First-principles data

Task: estimate the DFT-HSE06 result for a Br_O center in monoclinic hafnium(IV) oxide (in its lowest form at each charge) (remark: the supercell may bias an open shell's anisotropy; not checked against measurements).
Answer: rate of change of formation energy with (001) in-plane biaxial tensile strain at charge 0 -310 meV/% and strain derivative of the defect formation energy under uniaxial tension along [100], charge state 0 -52 meV/%